First-principles data

compound  space group  theory  V/N [Å³ per atom]
Ni₃RuSi₈  Pm3̄m, #221  PET-OMat-S (machine-learned potential)  13.8
HfZrGe₂Si₂  F222, #22  PET-OMat-S (machine-learned potential)  17.3